| compound | symmetry | case | theory | remark | result |
|---|---|---|---|---|---|
| Ag2CdSnSeS3 | Cm | Fe on Cd's site | the study of a defect (r2SCAN+rVV10, against HSE06's band edges) | - | defect formation energy at mid-gap under the most favorable growth conditions 0.40 eV |
| Sc5SiSe4 | I4/m | - | r2SCAN+rVV10 | - | ΔE_f -1.69 eV atom⁻¹ |
| CaFe2O4-type NaRu2O4 | - | - | r²SCAN | - | cell volume per atom 10.6 Å³/atom |
| Ca2NF | R-3m | - | HSE | - | calculated direct gap E_g^dir 3.10 eV |
| Hf8GeTe7Se32 | C2/m | - | LDA | - | calculated electronic band gap 0.00 eV |
| Zr2IrZn | Fm-3m | (331) surface plane | r²SCAN | - | work function Φ 3.83 eV |
| YPd2Si2 | I4/mmm | (102) surface plane | GGA-PBEsol | - | work function Φ 4.00 eV |
| CsAlTe2 | I4/mcm | (110) surface | r2SCAN+rVV10 | - | ionization potential (IP) 3.13 eV |
| NaLuCl4 | Pbcn | - | r²SCAN | - | incompressibility 19 GPa |
| Cu24Ti3IrMo4Se32 | Cm | - | HSE | - | calculated electronic band gap 0.00 eV |
| Th2S3-type Ti2O3 | Pnma | - | r2SCAN+U | - | maximum magnetic moment on an individual atom 0.52 μB; saturation magnetic polarisation J_s 0.00 T |
| SrZrTe3 | Pnma | (100) surface plane | r2SCAN+rVV10 | perhaps lowered by a distortion | specific surface energy 0.50 J/m² |